First-principles data

| Crystal | Space group | Theory | HSE06 maximum zone-center phonon frequency without the non-analytical term correction [cm⁻¹] |
|---|---|---|---|
| monoclinic GeNb$_2$O$_6$ | C2/c | DFT-HSE06 | 933 |